Task: estimate the RPBE on rescaled rev-vdW-DF2 geometries result for Ru in place of one Si atom 2.6 Å below the Si/Ti-terminated Ti5Si3(0001) surface (remark: the same calculation in rev-vdW-DF2 missed its lab check on pure metals; run without spin, though it may be magnetic; reference state: run without spin, though it may be magnetic).
Answer: segregation energy (from the like site 5.1 Å deep, negative if this site is favored) -0.36 eV

Task: estimate the RPBE on r2SCAN geometries result for Pt-site W at the energy barrier top for 1/6[11-2] shear on (111) in platinum (Fm-3m) (remark: not checked against measurements; the reference site may not be converged).
Answer: segregation energy (on the site nearest the fault plane, negative if bound) -0.027 eV and segregation energy (on the lowest site near the fault, negative if bound) -0.040 eV